PBEsol ΔSCF on HSE06 geometries predicts that an O atom (bonded to 2 Al at 1.79 to 1.80 Å, 1 Zn at 2.02 Å and 1 In at 2.41 Å; 3.2 Å from the defect's centre; 0.7 Å into the amorphous In3GaZn2O8 from the interface) at an O vacancy with added NH (charge +3; spin moment 1 μB; 1.0 Å into the amorphous In3GaZn2O8 from the interface) in a stack of amorphous Al2O3/amorphous In3GaZn2O8 heterostructure (remark: atoms' shifts narrowly missed their lab check; one small model of the interface; includes a wider rearrangement of the stack; atoms move off their sites) has an O 1s initial-state shift with respect to the average binding energy in the interior of the amorphous In3GaZn2O8 without the defect of 0.98 eV and an O 1s CLS, screening part (ref. mean line inside defect-free a-In3GaZn2O8) of 0.75 eV.
r2SCAN ΔSCF on r2SCAN+rVV10 geometries predicts that an O atom (in CHO2; bonded to C, and to Al of the surface; one of 2 alike) of reacted HCOOH (split into CHO2 (on Al) and H (on N)) on clean AlN(10-10) slab (adsorbate coverage of 1.08 per nm²) (remark: not checked against measurements; other products may be lower) has an O 1s XPS shift due to initial-state effects, relative to C-bound O in HCOOH vapor of 1.14 eV.
PBEsol ΔSCF on HSE06 geometries predicts that an O atom (bonded to 2 Si at 1.60 to 1.64 Å with an angle of 152°; 3.3 Å from the defect's centre; 1.0 Å into the amorphous SiO2 from the Si/SiO2 interface at the channel's upper face) at a Si dangling bond (backed by three Si) (charge 0; spin moment 1 μB; 0.7 Å into the Si from the Si/SiO2 interface at the channel's upper face) in a stack of Al-doped HfO2/SiO2 gate stack on Si(001) (remark: atoms' shifts narrowly missed their lab check; one small model of the interface) has an O 1s initial-state shift referenced to the same atom without the defect of -0.03 eV and a core-hole screening contribution to the O 1s shift with respect to the same atom in the absence of the defect of -0.02 eV.
PBEsol ΔSCF on HSE06 geometries predicts that an O atom (bonded to 3 Hf at 2.07 to 2.31 Å and 1 Ti at 2.67 Å; bonded to the added Ti; 1.6 Å into the amorphous HfO2 from the interface) at Ti on Hf's site (charge -4; spin moment 2 μB; at the interface) in a stack of amorphous HfO2/amorphous SiO2 heterostructure (remark: atoms' shifts narrowly missed their lab check; one small model of the interface; includes a wider rearrangement of the stack; atoms move off their sites) has an O 1s initial-state shift referenced to the same atom without the defect of -1.35 eV and a core-hole screening contribution to the O 1s shift with respect to the same atom in the absence of the defect of -0.80 eV.
r2SCAN ΔSCF on r2SCAN+rVV10 geometries gives an O atom (in ClMoO2; bonded to Mo, and to Zn of the surface) of reacted MoO2Cl2 (split into ClMoO2 (on F, O and Zn) and Cl (on Zn)) on fluorinated wurtzite ZnO(10-10), with 11.9 F per nm² (adsorbate coverage of 0.75 per nm²) (remark: not checked against measurements; the surface is metastable, as it has a lower form; other products may be lower) an O 1s XPS shift due to initial-state effects, relative to Mo-bound O in MoO2Cl2 vapor of 0.82 eV.
r2SCAN ΔSCF on r2SCAN+rVV10 geometries gives an O atom (in a molecule with no bond to the surface; bonded to C; accepting 2 H bonds from O) of intact adsorbed MeCHO on α-cristobalite SiO2(101) with 4.9 single silanols per nm² (coverage 0.61 per nm²) (remark: its lab check passed, but had no case like this; at best metastable, as a reacted form is lower) an initial-state component of the O 1s binding energy shift with respect to the substrate line of 0.85 eV.
r2SCAN ΔSCF on r2SCAN+rVV10 geometries gives an O atom (bonded to Ru; one of 2 alike) of intact adsorbed RuO4 on hydroxylated monoclinic HfO2(-111), with 2.3 terminal OH and 2.3 bridging OH per nm² (coverage 0.76 per nm²) (remark: its lab check passed, but had no case like this) an initial-state component of the O 1s binding energy shift with respect to the substrate line of 2.20 eV.
r2SCAN ΔSCF on r2SCAN+rVV10 geometries gives an O atom (bonded to Mo; one of 2 alike) of intact adsorbed MoO2Cl2 on Si(100)-(2×1), with one OH and one H on each dimer, and every OH on the same side of the row (coverage 0.85 per nm²) (remark: not checked against measurements; at best metastable, as a reacted form is lower) an O 1s XPS shift due to initial-state effects, relative to Mo-bound O in MoO2Cl2 vapor of -0.62 eV.
r2SCAN ΔSCF on r2SCAN+rVV10 geometries predicts that a surface O atom (bonded to N of the adsorbate; 2.7 Å above the adsorbate-free surface's top heavy atom) beside reacted NF3 (split into NO (with O from the slab, with no bond to the surface) and 3 × F (on Zr)) on bare m-ZrO2(-111) surface (adsorbate coverage of 0.75 per nm²) (remark: its lab check passed, but had no case like this; other products may be lower; functionals disagree widely) has an initial-state component of the O 1s binding energy shift with respect to the substrate line of 6.74 eV.
PBEsol ΔSCF on HSE06 geometries predicts that an O atom (bonded to 2 Si at 1.61 to 1.62 Å with an angle of 156°; 3.7 Å from the defect's centre; 2.1 Å into the amorphous SiO2 from the interface) at a Si dangling bond (backed by three Si) (charge 0; spin moment 1 μB; 0.9 Å into the Si from the interface) in a stack of SiO2 on Si(001) under 1.5% biaxial tension (remark: atoms' shifts narrowly missed their lab check; one small model of the interface) has an O 1s initial-state shift with respect to the average binding energy in the interior of the amorphous SiO2 without the defect of 0.20 eV and an O 1s CLS, screening part (ref. mean line inside defect-free a-SiO2) of -0.32 eV.
r2SCAN ΔSCF on r2SCAN+rVV10 geometries gives an O atom (in C2H6AlO3; bonded to C and O; accepting an H bond from O) of the adsorbed product of the step O-AlMe2* + O3 → O-AlMe(CH2-OOOH)* (earlier: AlMe3 monomer binds at O-H and loses Me as CH4) on hydroxylated (0001) surface of α-Al2O3 with a bridging OH density of 15.3 nm⁻² (adsorbate coverage of 0.73 per nm²) (remark: not checked against measurements; the product may have lower forms) an O 1s XPS shift, initial-state part (ref. O bonded to O in O3 gas) of -2.28 eV.
r2SCAN ΔSCF on r2SCAN+rVV10 geometries predicts that a surface O atom (bonded to H and 2 La, and to Mo of the adsorbate; donating an H bond to O; 0.3 Å below the adsorbate-free surface's top heavy atom) beside the adsorbed product of the step O-H* + MoO2Cl2 → O-MoO2Cl* + HCl on hydroxylated h-La2O3(0001) with 10.0 OH nm⁻² (adsorbate coverage of 0.83 per nm²) (remark: its lab check passed, but had no case like this; one of several forms of this termination; the surface is metastable, as it has a lower form; the substrate's O line converged slowly; the product may have lower forms) has an initial-state component of the O 1s binding energy shift with respect to the substrate line of 2.14 eV.
PBEsol ΔSCF on HSE06 geometries predicts that an O atom (bonded to 1 Si at 1.64 Å and 2 In at 2.15 to 2.23 Å; 3.2 Å from the defect's centre; 0.1 Å into the amorphous InGaZnO4 from the interface) at an O vacancy with added N (charge +3; spin moment 2 μB; 0.2 Å into the amorphous InGaZnO4 from the interface) in a stack of amorphous SiO2/amorphous InGaZnO4 heterostructure (remark: atoms' shifts narrowly missed their lab check; one small model of the interface; includes a wider rearrangement of the stack; atoms move off their sites) has an O 1s initial-state shift referenced to the same atom without the defect of 1.63 eV and a core-hole screening contribution to the O 1s shift with respect to the same atom in the absence of the defect of -0.26 eV.
r2SCAN ΔSCF on r2SCAN+rVV10 geometries predicts that an O atom (in ClMoO2; bonded to Mo; accepting an H bond from O; one of 2 alike) of the adsorbed product of the step O-H* + MoO2Cl2 → O-MoO2Cl* + HCl on hydroxylated MgO(111), with 13.1 bridging OH per nm² (coverage 1.09 per nm²) (remark: its lab check passed, but had no case like this; the product may have lower forms) has an initial-state component of the O 1s binding energy shift with respect to the substrate line of 2.05 eV.
PBEsol ΔSCF on HSE06 geometries predicts that an O atom (bonded to 3 Hf at 2.04 to 2.21 Å; 5.0 Å from the defect's centre; 4.3 Å into the amorphous HfO2 from the interface) at an O vacancy (charge +1; spin moment 1 μB; 1.7 Å into the amorphous HfO2 from the interface) in a stack of amorphous HfO2/amorphous Al2O3 heterostructure (remark: atoms' shifts narrowly missed their lab check; one small model of the interface; includes a wider rearrangement of the stack; the carrier is trapped on other atoms nearby) has an O 1s initial-state shift referenced to the same atom without the defect of 0.95 eV and a core-hole screening contribution to the O 1s shift with respect to the same atom in the absence of the defect of 0.05 eV.
r2SCAN ΔSCF on r2SCAN+rVV10 geometries predicts that an O atom (in C9H24NO3Si, which has no bond to the surface; bonded to C and Si; one of 3 alike) of reacted (3-aminopropyl)triethoxysilane (turned into C9H24NO3Si (with H from the slab, with no bond to the surface)) on Ru(0001), with a full layer of H in fcc hollows (coverage 0.63 per nm²) (remark: not checked against measurements; other products may be lower) has an initial-state part of the O 1s shift (relative to O bonded to C and Si in gaseous APTES, after adding the adsorbate-free surface's work function) of 1.88 eV.
r2SCAN ΔSCF on r2SCAN+rVV10 geometries predicts that an O atom (bonded to H and C; donating an H bond to O) of intact adsorbed acetylacetone (enol) on clean InP(110) slab (adsorbate coverage of 0.68 per nm²) (remark: not checked against measurements) has an initial-state part of the O 1s shift (relative to O bonded to H and C in gaseous Hacac) of 1.64 eV.
PBEsol ΔSCF on HSE06 geometries predicts that an O atom (bonded to 2 Si at 1.61 to 1.65 Å with an angle of 138°; 3.4 Å from the defect's centre; 0.8 Å into the amorphous SiO2 from the Si/SiO2 interface at the channel's lower face) at a Si dangling bond (backed by three Si) (charge 0; spin moment 1 μB; 0.7 Å into the Si from the Si/SiO2 interface at the channel's lower face) in a stack of Al2O3/SiO2 on Si(001) (remark: atoms' shifts narrowly missed their lab check; one small model of the interface) has an initial-state part of the O 1s shift (relative to the mean line inside the amorphous SiO2 on the channel's upper face without the defect) of -0.20 eV and a final-state (screening) part of the O 1s shift (relative to the mean line inside the amorphous SiO2 on the channel's upper face without the defect) of -0.84 eV.
r2SCAN ΔSCF on r2SCAN+rVV10 geometries gives an O atom (bonded to C, and to Ti of the surface) of intact adsorbed tBuCOOH on clean TiN(100) slab (adsorbate coverage of 0.86 per nm²) (remark: not checked against measurements; at best metastable, as a reacted form is lower) an initial-state part of the O 1s shift (relative to O bonded to C in gaseous tBuCOOH, after adding the adsorbate-free surface's work function) of -0.96 eV.
r2SCAN ΔSCF on r2SCAN+rVV10 geometries gives an O atom (bonded to C; one of 3 alike) of intact adsorbed Mo(CO)6 on clean W(110) (adsorbate coverage of 0.88 per nm²) (remark: not checked against measurements; at best metastable, as a reacted form is lower) an initial-state part of the O 1s shift (relative to O bonded to C in gaseous hexacarbonylmolybdenum, after adding the adsorbate-free surface's work function) of 0.31 eV.
PBEsol ΔSCF on HSE06 geometries gives an O atom (bonded to 1 C at 1.39 Å and 1 Si at 1.64 Å with an angle of 104°; bonded to the added C; 2.0 Å into the amorphous SiO2 from the interface at the C face (000-1) of 4H-SiC) at interstitial C (charge -1; spin moment 1 μB; 1.8 Å into the amorphous SiO2 from the interface at the C face (000-1) of 4H-SiC) in a stack of 4H-SiC with SiO2 films on its polar faces (remark: atoms' shifts narrowly missed their lab check; one small model of the interface) an O 1s initial-state shift with respect to the average binding energy in the interior of the amorphous SiO2 without the defect of -0.09 eV and an O 1s CLS, screening part (ref. mean line inside defect-free a-SiO2) of -0.89 eV.
r2SCAN ΔSCF on r2SCAN+rVV10 geometries predicts that an O atom (in ClMoO2; bonded to Mo) of reacted MoO2Cl2 (split into ClMoO2 (on Ga and O) and Cl (on Zn)) on bare a-InGaZnO4 surface (adsorbate coverage of 0.86 per nm²) (remark: not checked against measurements; one small patch, and a learned potential made the glass; other products may be lower) has an O 1s XPS shift due to initial-state effects, relative to Mo-bound O in MoO2Cl2 vapor of 0.66 eV.
r2SCAN ΔSCF on r2SCAN+rVV10 geometries gives an O atom (bonded to O, and to N of the surface) of intact adsorbed O3 on amorphous Si3N4 surface with 4.3 NH2 and 4.3 NH groups per nm² (adsorbate coverage of 0.86 per nm²) (remark: not checked against measurements; one small patch, and a learned potential made the glass; the surface is metastable, as it has a lower form; at best metastable, as a reacted form is lower) an O 1s XPS shift, initial-state part (ref. O bonded to O in O3 gas) of -1.33 eV.
r2SCAN ΔSCF on r2SCAN+rVV10 geometries predicts that an O atom (bonded to C, and to Ga of the surface; accepting an H bond from O) of intact adsorbed acetylacetone (enol) on clean GaAs(110) slab (adsorbate coverage of 0.74 per nm²) (remark: not checked against measurements) has an initial-state part of the O 1s shift (relative to O bonded to C in gaseous Hacac) of 2.21 eV.
PBEsol ΔSCF on HSE06 geometries gives an O atom (bonded to 2 Al at 1.84 to 1.94 Å and 2 Zn at 2.04 to 2.09 Å; 3.1 Å from the defect's centre; 0.1 Å into the amorphous Al2O3 from the interface) at C on O's site with added H (charge 0; spin moment 1 μB; 1.4 Å into the amorphous InGaZn4O7 from the interface) in a stack of amorphous Al2O3/amorphous InGaZn4O7 heterostructure (remark: atoms' shifts narrowly missed their lab check; one small model of the interface; includes a wider rearrangement of the stack; a lower structure may be missing; includes this model's interface dipole) an O 1s initial-state shift with respect to the average binding energy in the interior of the amorphous InGaZn4O7 without the defect of -0.47 eV and an O 1s CLS, screening part (ref. mean line inside defect-free a-InGaZn4O7) of 0.65 eV.
PBEsol ΔSCF on HSE06 geometries predicts that an O atom (bonded to 2 Zr at 2.01 to 2.20 Å and 1 Hf at 2.11 Å; 3.0 Å from the defect's centre; 1.8 Å into the orthorhombic Hf0.5Zr0.5O2 from the interface) at an O vacancy (charge -1; spin moment 1 μB; 0.3 Å into the orthorhombic Hf0.5Zr0.5O2 from the interface) in a stack of (100)-oriented orthorhombic Hf0.5Zr0.5O2 on amorphous SiO2 (remark: atoms' shifts narrowly missed their lab check; one small model of the interface; the alloy is an ordered stand-in) has an O 1s initial-state shift referenced to the same atom without the defect of -0.13 eV and a core-hole screening contribution to the O 1s shift with respect to the same atom in the absence of the defect of -0.06 eV.
r2SCAN ΔSCF on r2SCAN+rVV10 geometries gives an O atom (bonded to C and Si) of intact adsorbed Si(OEt)4 on clean Rh(111) (adsorbate coverage of 1.01 per nm²) (remark: not checked against measurements) an initial-state part of the O 1s shift (relative to O bonded to C and Si in gaseous Si(OEt)4, after adding the adsorbate-free surface's work function) of 2.46 eV.
r2SCAN ΔSCF on r2SCAN+rVV10 geometries gives an O atom (in CO; bonded to C) of reacted Mo(CO)6 (split into C5MoO5 (on Ge) and CO (on Ge)) on clean Ge(100)-p(2×2) surface with asymmetric dimers (adsorbate coverage of 0.78 per nm²) (remark: not checked against measurements; other products may be lower) an initial-state part of the O 1s shift (relative to O bonded to C in gaseous hexacarbonylmolybdenum) of 1.05 eV.